crystal	space group	case	functional	remark	result
CuNiRu2	P4/mmm	Fe(Cu) center, substituted fraction x = 1/9	MS-B86bl	doubtful	total spin moment ms of the cell 2.064 μB
MgIn2Ga	F222	-	PBEsol	-	DOS within ~0.4 eV of EF 0.394 states/eV per atom
GaMnMg2N4	Pmn2_1	(010) surface plane, 11.4 Å thick film	PBEsol	-	surface energy γ 1.3 J/m2
CuSn2GaO4	C2/m	(100) surface, 5.6 Å film	HSE06	-	EA 2.3 eV